PBEsol run on Cs2Hg2S3 in C2/m finished: energy of formation = -0.67 eV/atom
MACE-MPA-0 (machine-learned potential) run on La3NiAl3Ge2 in P-62m finished: energy of formation = -0.68 eV/atom
PBEsol run on LiCuPb2Cl6 in R3 finished: energy of formation = -1.14 eV/atom
r2SCAN-L run on chalcopyrite CdGeP2 in I-42d finished: energy of formation = -0.15 eV/atom; vs expt.: formation enthalpy -97.2 kJ/mol